DFT results

InGaZnO4 in a low-density amorphous state at 4.75 g/cm³, O atom (bonded to 2 In, 1 Ga and 1 Zn; 2.80 Å from the defect) at an O vacancy (charge +2; the missing O was bonded to 1 In and 3 Zn; nearest metals In at 2.0 Å, Zn at 2.0 Å, Zn at 2.3 Å, Zn at 3.1 Å and Zn at 3.2 Å) | r2SCAN (remark: such values missed their lab check; a learned potential made the glass) | ¹⁷O quadrupole coupling constant (C_Q) 2.86 MHz | electric-field-gradient (EFG) asymmetry η 0.59
amorphous In-Ga-Zn-O (In:Ga:Zn = 5:1:6), O atom (bonded to 2 In and 1 Zn at 1.92 to 2.14 Å), defect-free, quenched sample 4 | LAK on r²SCAN geometries (remark: such values missed their lab check; a learned potential made the glass) | ¹⁷O quadrupole coupling constant (C_Q) 4.33 MHz
amorphous In-Ga-Zn oxide (In:Ga:Zn = 1:3:2), O atom (neighbours Ga at 1.85 Å (which has 4 O), Zn at 1.90 Å (4 O), Zn at 1.92 Å (4 O), In at 2.63 Å (4 O); 3.37 Å from the defect) at an O vacancy holding one H (charge -1; as H on metal; the missing O was bonded to 2 In and 1 Ga; nearest metals In at 1.4 Å, In at 1.8 Å, Ga at 2.3 Å, Zn at 3.4 Å and Zn at 3.4 Å) | LAK on r²SCAN geometries (remark: such values missed their lab check; a learned potential made the glass; metals trap two of the electrons, and in HSE06 such forms are almost never as stable as charge +1) | ¹⁷O quadrupole coupling constant (C_Q) 3.55 MHz | electric-field-gradient (EFG) asymmetry η 0.68
amorphous In-Ga-Zn oxide (In:Ga:Zn = 2:3:1), O atom (bonded to 3 Ga; 3.70 Å from the defect) at an O vacancy (charge 0; the missing O was bonded to 1 In and 2 Ga; nearest metals In at 1.4 Å, Ga at 2.0 Å, Ga at 2.5 Å, Zn at 3.5 Å and Ga at 3.5 Å) | r2SCAN (remark: such values missed their lab check; a learned potential made the glass) | ¹⁷O quadrupole coupling constant (C_Q) 4.87 MHz | electric-field-gradient (EFG) asymmetry η 0.35